{"formula": "Al2GaIn3As2Sb4", "sg": "#1", "xc": "HSE06", "remark": "doubtful: it includes the strain energy of another functional's geometry", "energy of mixing from Ga2AlAsSb2 and In2AlAsSb2 in the Cm structure [meV/atom]": 0.391}
{"formula": "AlGaInAsSb2", "sg": "#1", "xc": "PET-OMAD-S (machine-learned potential)", "energy of mixing from Ga2AlAsSb2 and In2AlAsSb2 in the Cm structure [meV/atom]": -3.822}